First-principles data

When rocksalt cadmium(II) selenide is calculated with CHGNet 0.3.0 (machine-learned potential), the energy relative to wurtzite is 91.93 meV atom⁻¹.